monoclinic hafnium oxide in P21/c, W_i, net spin 0 μB at charge 0 and 1 μB at charge -1 by r2SCAN meta-GGA (remark: the spin is unsure; a lower electronic state was found; the host also self-traps holes; such values missed their lab check) → emission width at 0 K (hole capture at charge -1) 0.38 eV
rutile germanium dioxide in P42/mnm, Ru_Ge, net spin 2 μB at charge 0 and 1 μB at charge -1 by HSE06 hybrid DFT (remark: such values missed their lab check) → emission width at 0 K (hole capture at charge -1) 0.58 eV
rutile TiO2 in P42/mnm, Pt on Ti's site, net spin 1 μB at charge +1 and 0 μB at charge 0 by HSE06 hybrid DFT (remark: depends on the cell's size; such values missed their lab check) → emission width at 0 K (electron capture at charge +1) 0.50 eV
sapphire (alumina), W_Al, net spin 3 μB at charge 0 and 2 μB at charge -1 by DD-r²SCAN (remark: a lower state was found; such values missed their lab check) → emission width at 0 K (hole capture at charge -1) 0.72 eV
HfZrO4 (HZO) in Pc, H_i–F_O pair, on the O site with 1 Hf + 2 Zr neighbours at a mean 2.11 Å, net spin 1 μB at charge +1 and 0 μB at charge 0, in a metastable form at charge +1 by HSE06 hybrid DFT (remark: one charge is never the lowest (negative U); such values missed their lab check) → emission width at 0 K (electron capture at charge +1) 0.63 eV
m-zirconia, N_O, on the O site with 3 Zr neighbours at a mean 2.09 Å, net spin 1 μB at charge +2 and 0 μB at charge +1, in a metastable form at charge +2 by HISS (remark: one charge is never the lowest (negative U); such values missed their lab check) → emission width at 0 K (electron capture at charge +2) 0.63 eV
cubic diamond (carbon), H_i–V_C pair, net spin 0 μB at charge +1 and 1 μB at charge 0 by HISS (remark: may be a broken-symmetry spin state; such values missed their lab check) → emission width at 0 K (electron capture at charge +1) 0.35 eV
diamond cubic Si in Fd-3m, Ga on Si's site next to In on Si's site, net spin 0 μB at charge 0 and 1 μB at charge -1 by r2SCAN meta-GGA (remark: such values missed their lab check) → emission width at 0 K (electron capture at charge 0) 0.14 eV, emission width at 0 K (hole capture at charge -1) 0.11 eV
Ge (germanium), V_Ge–V_Ge pair, net spin 2 μB at charge -2 and 1 μB at charge -3 by HISS (remark: the spin is unsure; a lower electronic state was found; such values missed their lab check) → emission width at 0 K (electron capture at charge -2) 0.06 eV, emission width at 0 K (hole capture at charge -3) 0.02 eV
beta-Si3N4 in P63/m, interstitial Ta, net spin 2 μB at charge +3 and 3 μB at charge +2 by HSE06 hybrid DFT (remark: such values missed their lab check) → emission width at 0 K (electron capture at charge +3) 0.50 eV
InP (indium phosphide), P_i, net spin 1 μB at charge 0 and 0 μB at charge -1 by DD-r²SCAN (remark: such values missed their lab check) → emission width at 0 K (hole capture at charge -1) 0.13 eV
hexagonal lanthanum oxide in P-3m1, C_O, net spin 2 μB at charge +2 and 1 μB at charge +1 by HISS (remark: one charge is never the lowest (negative U); the host also self-traps holes; such values missed their lab check) → emission width at 0 K (hole capture at charge +1) 0.46 eV
3C-silicon carbide, C_i, net spin 1 μB at charge +1 and 2 μB at charge 0 by DD-r²SCAN (remark: a lower electronic state was found; the spin is unsure; such values missed their lab check) → emission width at 0 K (hole capture at charge 0) 0.46 eV
AlN (aluminum nitride), O_i, net spin 1 μB at charge +1 and 0 μB at charge 0 by HISS (remark: the same atoms are lower as another defect; such values missed their lab check) → emission width at 0 K (electron capture at charge +1) 0.48 eV
GaN (gallium nitride), N_i–As_N pair, net spin 0 μB at charge +1 and 1 μB at charge 0, in a metastable form at charge +1 by HISS (remark: the pair isn't bound at some charges; such values missed their lab check) → emission width at 0 K (electron capture at charge +1) 0.42 eV, emission width at 0 K (hole capture at charge 0) 0.40 eV
cubic Y2O3 in Ia-3, vanadium (V, which isn't a vacancy) on Y's site, on the Y site with 6 O neighbours at a mean 2.28 Å, net spin 1 μB at charge +1 and 2 μB at charge 0 by HSE06 hybrid DFT (remark: the host also self-traps holes; such values missed their lab check) → emission width at 0 K (hole capture at charge 0) 0.60 eV